With an optimally tuned hybrid (PBE-based), we obtain for Tl2CdO2 [#166] a tuned SR EXX fraction of 15.1 % and a spatial spread of the Wannier orbital on which the hybrid functional is tuned of 3.57 Å².
With an optimally tuned hybrid (PBE-based), we obtain for cassiterite (tin dioxide) a tuned SR EXX fraction of 25.3 % and a spatial spread of the Wannier orbital on which the hybrid functional is tuned of 0.88 Å².
With an optimally tuned hybrid (PBE-based), we obtain for NaLi3TiTeSe3 [#62] a tuned SR EXX fraction of 38.6 % and a spatial spread of the Wannier orbital on which the hybrid functional is tuned of 2.94 Å².
Calculations on YCuSe2 [#156] with an optimally tuned hybrid (PBE-based) yield a tuned SR EXX fraction of 33.9 % and a spatial spread of the Wannier orbital on which the hybrid functional is tuned of 2.60 Å².